Calculated properties

According to hybrid DFT (HSE06), monoclinic AlLa<sub>2</sub>Si in No. 11 has a theoretical VBM–CBM gap of 0.00 eV.
According to hybrid DFT (HSE06), the (10-10) surface of Mn2ZnC in P63/mmc (4.9 Å film) has a theoretical VBM–CBM gap of 0.00 eV.
At the hybrid DFT (HSE06) level, orthorhombic In<sub>6</sub>Ti<sub>5</sub>Hf(001) in No. 71 (6.3 Å film) shows a theoretical VBM–CBM gap of 0.00 eV.
According to optB88-vdW, monoclinic Ca<sub>8</sub>Sr<sub>4</sub>Ba in No. 12 has a theoretical VBM–CBM gap of 0.00 eV.
According to hybrid DFT (HSE06), monoclinic ZrHg<sub>3</sub>Se<sub>2</sub>Br<sub>6</sub>(001) in No. 14 (13.5 Å film) has a theoretical VBM–CBM gap of 2.54 eV.
According to HISS, the (110) surface of Ba3Zn4Ge2 in C2/m (8.2 Å film) has a theoretical VBM–CBM gap of 0.00 eV.
According to HISS, L12 CrPt3 in Pm-3m has a theoretical VBM–CBM gap of 0.00 eV.
According to hybrid DFT (HSE06), cubic Bi<sub>2</sub>Mg<sub>6</sub>N(111) in No. 225 (5.2 Å film) has a theoretical VBM–CBM gap of 0.00 eV.
According to HISS, monoclinic AgH<sub>3</sub>NBr(010) in No. 11 (5.9 Å film) has a theoretical VBM–CBM gap of 4.34 eV.
At the DFT (r2SCAN) level, monoclinic Pd<sub>4</sub>Os<sub>3</sub> in No. 12 shows a theoretical VBM–CBM gap of 0.00 eV.
According to optPBE-vdW, orthorhombic NiHfSi<sub>3</sub> in No. 65 has a theoretical VBM–CBM gap of 0.00 eV.
At the hybrid DFT (HSE06) level, the (100) surface of Ba2O in P4/nmm (10.1 Å film) shows a theoretical VBM–CBM gap of 0.00 eV.
At the r2SCAN+SOC level, La2PdAl6 in P-3m1 shows a theoretical VBM–CBM gap of 0.00 eV.
At the DFT (r2SCAN) level, a slab model of the (010) surface of Hf<sub>2</sub>S<sub>3</sub> (about 11 Å thick, with Te for the outermost S) shows a theoretical VBM–CBM gap of 0.00 eV.
At the hybrid DFT (HSE06) level, tetragonal ZrHfSr<sub>2</sub>O<sub>6</sub> in No. 87 shows a theoretical VBM–CBM gap of 5.42 eV.
According to sX-LDA, the (010) surface of SnO in P212121 (10.9 Å film) has a theoretical VBM–CBM gap of 1.61 eV. In experiments on bulk SnO (P4/nmm), the band gap is 0.7 eV (indirect, optical absorption).
According to hybrid DFT (HSE06), rhombohedral Y<sub>2</sub>CSe in No. 166 has a theoretical VBM–CBM gap of 0.36 eV.
According to DD-r2SCANH, NaZn2InS4 in Cm has a theoretical VBM–CBM gap of 2.97 eV.
At the HISS+SOC level, monoclinic AgBaSbSe<sub>3</sub>(010) in No. 11 (10.6 Å film) shows a theoretical VBM–CBM gap of 1.60 eV.
At the hybrid DFT (HSE06) level, tetragonal Al<sub>8</sub>Au(001) in No. 139 (8.0 Å film) shows a theoretical VBM–CBM gap of 0.00 eV.
According to DFT (r2SCAN), orthorhombic NiPdCo<sub>3</sub>(001) in No. 63 (4.0 Å film) has a theoretical VBM–CBM gap of 0.00 eV.
According to hybrid DFT (HSE06), orthorhombic AuFrSe(100) in No. 63 (7.3 Å film) has a theoretical VBM–CBM gap of 2.46 eV.
At the HSEsol level, tetragonal Zn<sub>3</sub>TiSc<sub>2</sub>(110) in No. 123 (6.9 Å film) shows a theoretical VBM–CBM gap of 0.00 eV.
According to DFT (r2SCAN), rhombohedral ordered PbSe<sub>0.4</sub>Te<sub>0.6</sub> in No. 166 has a theoretical VBM–CBM gap of 0.85 eV.
At the DFT (r2SCAN) level, the (11-20) surface of CsFeGaF6 in P312 (8.1 Å film) shows a theoretical VBM–CBM gap of 0.96 eV.
According to DFT (r2SCAN), the (11-20) surface of LaLuO3 in P3m1 (3.7 Å film) has a theoretical VBM–CBM gap of 3.35 eV. Measurements on bulk LaLuO3 (perovskite, Pnma) find an optical gap of 5.6 eV.
At the hybrid DFT (HSE06) level, tetragonal Ni<sub>4</sub>TiP<sub>2</sub>(001) in No. 136 (3.5 Å film) shows a theoretical VBM–CBM gap of 0.00 eV.
At the HSE03 level, tetragonal Ni<sub>5</sub>Ir<sub>4</sub>(110) in No. 139 (22.0 Å film) shows a theoretical VBM–CBM gap of 0.00 eV.
According to BLYP, a slab model of the (001) surface of NbScGe (about 7 Å thick (on the ordered crystal's own axes)) has a theoretical VBM–CBM gap of 0.00 eV.
At the rVV10 level, tetragonal Ag<sub>8</sub>Rh(110) in No. 139 (12.0 Å film) shows a theoretical VBM–CBM gap of 0.00 eV.
At the HSE06+D3 level, monoclinic In<sub>2</sub>Te<sub>2</sub>S<sub>3</sub> in No. 12 shows a theoretical VBM–CBM gap of 1.05 eV.
According to DFT (PBEsol), the (11-20) surface of FrLuS2 in R-3m (9.9 Å film) has a theoretical VBM–CBM gap of 1.86 eV.